Q: What does r²SCAN give for Zr₅Al₃ in I4/mcm?
A: The shear modulus G is 58 GPa and the Young's modulus E is 147 GPa.